Computed values

At the r²SCAN+rVV10 level, Cs3As2Cl9 (space group P-3m1) shows a formation enthalpy of -1.61 eV/atom.
At the r²SCAN+rVV10 level, Bi8Na2Se13 (space group C2/m) shows a formation enthalpy of -0.57 eV/atom.